optB86b-vdW gives cristobalite-type PON (space group I2₁2₁2₁) a total magnetic moment per atom of 0.0 μB/atom.

r2SCAN meta-GGA gives TaNi₄P₂ (tantalum nickel phosphide) (space group P4₂/mnm) a total magnetic moment per atom of 0.0 μB/atom.

DFT (PBE) gives the Zr-Nb-Ga compound Zr₂Nb₅Ga (space group P4/mmm) a total magnetic moment per atom of 0.0 μB/atom.

r2SCAN+rVV10 gives FeSb2Se4 (space group C2/m) a total magnetic moment per atom of 0.0 μB/atom.

r2SCAN+U gives B1 Cr1 O3 (space group R-3c) (remark: the magnetic order is undecided) a total magnetic moment per atom of 0.6 μB/atom.

r2SCAN meta-GGA predicts that RbLi₂Ag₂Br₅ (rubidium lithium silver bromide) (space group C2) has a total magnetic moment per atom of 0.0 μB/atom.

HSEsol predicts that Mg3TeSe2 (space group P3m1) has a total magnetic moment per atom of 0.0 μB/atom.

r2SCAN meta-GGA predicts that C1 F2 Tb2 (space group P-3m1) (remark: 4f moments left out) has a total magnetic moment per atom of 0.0 μB/atom.

r2SCAN+rVV10 predicts that Nb3TeI4Cl3 (space group P3m1) has a total magnetic moment per atom of 0.0 μB/atom.

r2SCAN+U gives KV₂F₅ (potassium vanadium fluoride) (space group Imm2) a total magnetic moment per atom of 0.0 μB/atom.

r2SCAN meta-GGA gives As1 Ca1 F1 Mg1 O4 (space group C2/c) a total magnetic moment per atom of 0.0 μB/atom.

DFT (PBEsol) predicts that Fe₃Co₂Ni₉P₇ (iron cobalt nickel phosphide) (space group P-6) has a total magnetic moment per atom of 0.1 μB/atom.

DFT (PBE) predicts that MnP-type FeP (space group Pnma) has a total magnetic moment per atom of 0.0 μB/atom.

r2SCAN+rVV10 predicts that RuTcI₆ (ruthenium technetium iodide) (space group P-31m) has a total magnetic moment per atom of 0.0 μB/atom.

r2SCAN meta-GGA predicts that Y₂FeC₄ (yttrium iron carbide) (space group Ibam) (remark: the magnetic order is undecided) has a total magnetic moment per atom of 0.0 μB/atom.

r2SCAN meta-GGA gives Ruddlesden-Popper Ba₂SnO₄ (space group I4/mmm) a total magnetic moment per atom of 0.0 μB/atom.

r2SCAN meta-GGA predicts that Ca₄U₂O₉ (calcium uranium oxide) (space group P3c1) has a total magnetic moment per atom of 0.0 μB/atom.

r2SCAN meta-GGA predicts that K₂Li₁₄Zr₃O₁₄ (potassium lithium zirconium oxide) (space group Immm) has a total magnetic moment per atom of 0.0 μB/atom.

r2SCAN+D4 gives Br3 Hf2 I3 (space group Pmmn) a total magnetic moment per atom of 0.0 μB/atom.

r2SCAN+U predicts that Ca₂BiCrO₆ (calcium bismuth chromium oxide) (space group Cmc2₁) (remark: the magnetic order is undecided) has a total magnetic moment per atom of 0.1 μB/atom.

rev-vdW-DF2 predicts that S2 Si1 (space group P2₁/c) has a total magnetic moment per atom of 0.0 μB/atom.

r2SCAN+rVV10 predicts that K₂CuNiCl₆ (potassium copper nickel chloride) (space group P2₁/c) has a total magnetic moment per atom of 0.0 μB/atom.

DFT (PBE) predicts that Li6Sb (space group Immm) has a total magnetic moment per atom of 0.0 μB/atom.

r2SCAN meta-GGA gives Pb2PtO6 (space group Pmn21) a total magnetic moment per atom of 0.0 μB/atom.